DFT results

When h-BN strained by (+1, +1)% with C substituting for B at (-1,-2) and (-2,-1) and for N at (-1,-2) and (-1,-3) is calculated with ΔSCF with r2SCAN, the triplet above the ground state is 1.21 eV.